tetragonal V$_4$MoMn in P4/mmm; r2SCAN; cell volume per atom 13.4 Å³ per atom